Computed values

With r²SCAN with HSE06 band edges, we obtain for As_Cu in As4 Cu6 Hg3 S12 [R3, rhombohedral] (9b position, fractional coordinates 0.03, 0.6, 0) (remark: further charges may be stable) an unpaired-electron count n_unp at a net charge of +2 of 0.00, an unpaired-electron count n_unp at a net charge of +1 of 1 and an unpaired-electron count n_unp at a net charge of 0 of 0.00.

With r²SCAN with HSE06 band edges, we obtain for Zr_Sm in K1 Na1 O5 Sm1 Ta1 [P4/nmm, tetragonal] (remark: further charges may be stable) a number of unpaired electrons outside 4f shells in charge state +1 of 0.00 and a number of unpaired electrons outside 4f shells in charge state 0 of 1.

With HSE06, we obtain for O on F's site in C22H8F8 [P-1] (site 2i at 0.24 0.8 0.23) a (0/−1) level relative to the valence band maximum of 1.71 eV and a (0/−1) level's depth below the conduction band minimum of 1.72 eV.

Calculations on a KNiGa2(PO4)3·2H2O(001) slab [C2/c, monoclinic] (O termination above half a layer of H and OH, from the bulk band edges) with HSE06 yield an EA of 2.80 eV.

With r2SCAN, we obtain for an Ir1 Sn2(110) slab [Fm-3m, cubic] (half a layer of Ir1 Sn2 termination above Ir1 Sn2) a work function Φ of 4.51 eV.

With r2SCAN, we obtain for a Mo3 Nb4 Ru1(010) slab [Pmmm, orthorhombic] (Nb2MoRu termination above Nb2Mo2) a work function Φ of 4.36 eV.

Calculations on v_N in C18H15CrNO3 [P-1, triclinic] with r²SCAN+rVV10 with HSE06 band edges yield an unpaired-electron count n_unp at a net charge of 0 of 1 and an unpaired-electron count n_unp at a net charge of -1 of 0.00.

With HSE06, we obtain for a random alloy of Cd0.625Sn0.375S [P63mc] (remark: The cell didn't keep the structure that is given, since its atoms moved up to 1.9 Å from their sites and it was strained by 5%, so its values are those of a distorted form) a computed band gap Eg of 1.84 eV.